crystal & system & functional & remark & ¹⁷O quadrupole coupling constant (C_Q) [MHz] \\
\hline
a-InGaZnO4 at a low density of 5.24 g/cm³ & O atom (bonded to 1 In and 2 Zn at 1.80 to 2.12 Å), pristine, quenched model 6 & r2SCAN with semicore states & such values missed their lab check; a learned potential made the glass; the sign means little, as η is near 1 & 2.62 \\